Calculated properties

| formula | space group | functional | result |
|---|---|---|---|
| Bi₂Na₂KCs₃ | P3m1, trigonal | r2SCAN+rVV10 | Bi 6p electron count per atom (filled states) 4.7; bismuth 6p band centre (filled states only, valence band top at zero) -0.42 eV |
| Sc2AsS | P63/mmc | r²SCAN | S 3p electron count per atom (filled states) 4.8; S 3p-band center vs. EF (occupied states) -4.89 eV |
| C₂₀H₁₄ClNO₃ | P-1, triclinic | r2SCAN+rVV10 | C 2p electron count per atom (filled states) 2.7; carbon 2p band centre (filled states only, valence band top at zero) -5.15 eV; H 1s electron count per atom (filled states) 0.6; hydrogen 1s band centre (filled states only, valence band top at zero) -6.24 eV; O 2p electron count per atom (filled states) 4.5; oxygen 2p band centre (filled states only, valence band top at zero) -4.92 eV |
| ZrHfCO | R3m, rhombohedral | r²SCAN | Hf 5d electron count per atom (filled states) 2.6; Hf 5d-band center vs. EF (occupied states) -4.44 eV; Zr 4d electron count per atom (filled states) 2.7; Zr 4d-band center vs. EF (occupied states) -3.86 eV; C 2p electron count per atom (filled states) 3.3; C 2p-band center vs. EF (occupied states) -4.14 eV |
| C₁₀H₁₀Cl₄CuN₂S | P-1, triclinic | r2SCAN+rVV10 | N 2p electron count per atom (filled states) 3.1; nitrogen 2p band centre (filled states only, valence band top at zero) -7.05 eV; H 1s electron count per atom (filled states) 0.6; hydrogen 1s band centre (filled states only, valence band top at zero) -6.76 eV; Cu 3d electron count per atom (filled states) 9.3; copper 3d band centre (filled states only, valence band top at zero) -1.95 eV |
| Ba4PdBi | C2/c | r²SCAN | Ba 5p electron count per atom (filled states) 6.0; Ba 5p-band center vs. EF (occupied states) -14.59 eV; Pd 4d electron count per atom (filled states) 9.7; Pd 4d-band center vs. EF (occupied states) -2.94 eV; Bi 6s electron count per atom (filled states) 1.9; Bi 6s-band center vs. EF (occupied states) -10.49 eV |
| ScNi2Al4 | Pnma | r²SCAN | Sc 3d electron count per atom (filled states) 2.0; Sc 3d-band center vs. EF (occupied states) -2.00 eV; Ni 3d electron count per atom (filled states) 8.9; Ni 3d-band center vs. EF (occupied states) -2.29 eV; Al 3p electron count per atom (filled states) 2.3; Al 3p-band center vs. EF (occupied states) -3.53 eV |
| Sn₂Pt₉Mg | P4/mmm, tetragonal | r²SCAN | Pt 5d electron count per atom (filled states) 9.0; Pt 5d-band center vs. EF (occupied states) -3.32 eV; Sn 5s electron count per atom (filled states) 1.5; Sn 5s-band center vs. EF (occupied states) -7.90 eV; Sn 5p electron count per atom (filled states) 2.5; Sn 5p-band center vs. EF (occupied states) -5.24 eV |
| Ru₂CaO₆ | P-31m, trigonal | r²SCAN | Ru 4d electron count per atom (filled states) 5.5; ruthenium 4d band centre (filled states only, valence band top at zero) -4.25 eV; O 2p electron count per atom (filled states) 4.9; oxygen 2p band centre (filled states only, valence band top at zero) -3.41 eV |
| aluminium monoselenide (AlSe) | P-6m2, hexagonal | r2SCAN+rVV10 | Al 3p electron count per atom (filled states) 1.8; Se 4p electron count per atom (filled states) 4.5; selenium 4p band centre (filled states only, valence band top at zero) -3.28 eV |
| BiSr₂KF₈ | I4/mmm, tetragonal | r²SCAN | K 3p electron count per atom (filled states) 6.0; potassium 3p band centre (filled states only, valence band top at zero) -9.82 eV; Bi 6s electron count per atom (filled states) 1.9; bismuth 6s band centre (filled states only, valence band top at zero) -6.96 eV; Bi 6p electron count per atom (filled states) 0.9; bismuth 6p band centre (filled states only, valence band top at zero) -3.53 eV |
| BiZr₃Te | P2₁/m, monoclinic | r2SCAN+rVV10 | Zr 4d electron count per atom (filled states) 3.2; Zr 4d-band center vs. EF (occupied states) -1.71 eV; Bi 6s electron count per atom (filled states) 1.6; Bi 6s-band center vs. EF (occupied states) -11.51 eV; Bi 6p electron count per atom (filled states) 3.6; Bi 6p-band center vs. EF (occupied states) -3.21 eV |
| AuCu₃Ba₂Sb₄ | P-4m2, tetragonal | r²SCAN | Sb 5s electron count per atom (filled states) 1.8; Sb 5s-band center vs. EF (occupied states) -9.42 eV; Sb 5p electron count per atom (filled states) 4.1; Sb 5p-band center vs. EF (occupied states) -2.94 eV |
| Ta3Nb2W3 | Immm | r²SCAN | Ta 5d electron count per atom (filled states) 4.0; Ta 5d-band center vs. EF (occupied states) -1.99 eV; Nb 4d electron count per atom (filled states) 4.3; Nb 4d-band center vs. EF (occupied states) -1.92 eV; W 5d electron count per atom (filled states) 4.9; W 5d-band center vs. EF (occupied states) -2.09 eV |
| ZrFe₂I₈ | C2/m, monoclinic | r2SCAN+U+rVV10 | Fe 3d electron count per atom (filled states) 6.3; iron 3d band centre (filled states only, valence band top at zero) -4.29 eV; Zr 4d electron count per atom (filled states) 2.7; I 5p electron count per atom (filled states) 5.3; iodine 5p band centre (filled states only, valence band top at zero) -1.75 eV |
| C10H6CoN6NaO8 | P-1 | r2SCAN+rVV10 | N 2p electron count per atom (filled states) 3.1; nitrogen 2p band centre (filled states only, valence band top at zero) -5.28 eV; H 1s electron count per atom (filled states) 0.7; hydrogen 1s band centre (filled states only, valence band top at zero) -6.10 eV |
| Cu₄Ca₂Si₃P | P4mm, tetragonal | r²SCAN | Cu 3d electron count per atom (filled states) 9.7; Cu 3d-band center vs. EF (occupied states) -3.62 eV; Si 3p electron count per atom (filled states) 3.5; Si 3p-band center vs. EF (occupied states) -3.28 eV; P 3p electron count per atom (filled states) 4.3; P 3p-band center vs. EF (occupied states) -4.17 eV |
| Ag₃Tb₂RbTe₅ | Cmcm, orthorhombic | r2SCAN+rVV10 | Rb 4p electron count per atom (filled states) 6.0; rubidium 4p band centre (filled states only, valence band top at zero) -11.52 eV; Ag 4d electron count per atom (filled states) 9.9; silver 4d band centre (filled states only, valence band top at zero) -4.46 eV; Tb 5d electron count per atom (filled states) 2.0; Te 5s electron count per atom (filled states) 1.8 |
| Pr₂SbO₅F | P2₁/c, monoclinic | r²SCAN | Pr 5d electron count per atom (filled states) 1.1; praseodymium 5d band centre (filled states only, valence band top at zero) -2.58 eV; Sb 5s electron count per atom (filled states) 0.7; antimony 5s band centre (filled states only, valence band top at zero) -7.36 eV; Sb 5p electron count per atom (filled states) 1.1; antimony 5p band centre (filled states only, valence band top at zero) -4.11 eV |
| Mg₁₂ScY₃ | P4/mmm, tetragonal | r²SCAN | Y 4d electron count per atom (filled states) 2.9; Y 4d-band center vs. EF (occupied states) -1.03 eV; Sc 3d electron count per atom (filled states) 2.2; Sc 3d-band center vs. EF (occupied states) -0.83 eV |
| Co₅YP₃ | Cmcm, orthorhombic | r²SCAN | Y 4d electron count per atom (filled states) 2.2; Y 4d-band center vs. EF (occupied states) -3.21 eV; Co 3d electron count per atom (filled states) 7.9; Co 3d-band center vs. EF (occupied states) -2.30 eV; P 3p electron count per atom (filled states) 3.7; P 3p-band center vs. EF (occupied states) -5.42 eV |
| Ga₄Rh₂Ca₃ | C2/m, monoclinic | r²SCAN | Rh 4d electron count per atom (filled states) 8.5; Rh 4d-band center vs. EF (occupied states) -2.33 eV; Ga 4s electron count per atom (filled states) 1.3; Ga 4s-band center vs. EF (occupied states) -6.27 eV; Ga 4p electron count per atom (filled states) 2.5; Ga 4p-band center vs. EF (occupied states) -2.16 eV |
| CrCeSr₂O₆ | P2₁/c, monoclinic | r2SCAN+U | O 2p electron count per atom (filled states) 4.9; oxygen 2p band centre (filled states only, valence band top at zero) -2.39 eV |
| GaAu₃La₄ | Pmm2, orthorhombic | r²SCAN | Ga 4s electron count per atom (filled states) 1.2; Ga 4s-band center vs. EF (occupied states) -5.86 eV; Ga 4p electron count per atom (filled states) 2.2; Ga 4p-band center vs. EF (occupied states) -1.36 eV |
| PdLuAs | P-62m, hexagonal | r²SCAN | Lu 5d electron count per atom (filled states) 2.2; Lu 4f electron count per atom (filled states) 14; Lu 4f-band center vs. EF (occupied states) -5.46 eV; Pd 4d electron count per atom (filled states) 9.3; Pd 4d-band center vs. EF (occupied states) -3.50 eV; As 4s electron count per atom (filled states) 1.5 |
| Zn2Ga3Al6 | R-3m | r²SCAN | Al 3p electron count per atom (filled states) 2.2; Al 3p-band center vs. EF (occupied states) -4.67 eV |
| Fe₂MnSc₂ | Pmmn, orthorhombic | r²SCAN | Sc 3d electron count per atom (filled states) 1.9; Sc 3d-band center vs. EF (occupied states) -1.67 eV; Mn 3d electron count per atom (filled states) 5.7; Mn 3d-band center vs. EF (occupied states) -2.72 eV; Fe 3d electron count per atom (filled states) 6.8; Fe 3d-band center vs. EF (occupied states) -2.24 eV |
| NbFeLi₄Te₂O₁₂ | P1, triclinic | r2SCAN+U | Te 5p electron count per atom (filled states) 1.2; tellurium 5p band centre (filled states only, valence band top at zero) -5.60 eV; O 2p electron count per atom (filled states) 5.1; oxygen 2p band centre (filled states only, valence band top at zero) -2.41 eV |
| TlOsP₂O₈ | P-3, trigonal | r²SCAN | Tl 6s electron count per atom (filled states) 2.0; thallium 6s band centre (filled states only, valence band top at zero) -2.46 eV; Tl 6p electron count per atom (filled states) 0.4; thallium 6p band centre (filled states only, valence band top at zero) -3.26 eV; Os 5d electron count per atom (filled states) 5.3; osmium 5d band centre (filled states only, valence band top at zero) -4.61 eV |
| C₁₀H₁₈CdN₄O₈ | C2/m, monoclinic | r2SCAN+rVV10 | C 2p electron count per atom (filled states) 2.6; carbon 2p band centre (filled states only, valence band top at zero) -4.51 eV; O 2p electron count per atom (filled states) 4.9; oxygen 2p band centre (filled states only, valence band top at zero) -3.41 eV |
| CdCa₂AsP | Cmc2₁, orthorhombic | r2SCAN+rVV10 | Cd 4d electron count per atom (filled states) 10; cadmium 4d band centre (filled states only, valence band top at zero) -8.72 eV; As 4s electron count per atom (filled states) 1.8; arsenic 4s band centre (filled states only, valence band top at zero) -10.11 eV; As 4p electron count per atom (filled states) 4.9; arsenic 4p band centre (filled states only, valence band top at zero) -1.78 eV |
| CsSb2Se4 | P-1 | r2SCAN+rVV10 | Cs 5p electron count per atom (filled states) 6.0; cesium 5p band centre (filled states only, valence band top at zero) -8.31 eV; Sb 5s electron count per atom (filled states) 1.8; antimony 5s band centre (filled states only, valence band top at zero) -8.58 eV; Sb 5p electron count per atom (filled states) 2.6; Se 4p electron count per atom (filled states) 4.5 |